Simulation summary

When Ti at the Σ9 (221)[1-10] symmetric tilt grain boundary in bcc Mo (substituting for Mo, 1.12 solute atoms per nm²) is calculated with r²SCAN, the shortest Ti-Mo distance is 2.73 Å, the Bader charge of the Ti solute is 1.27 e and the expansion normal to the boundary, relative to the clean one is 0.00 Å.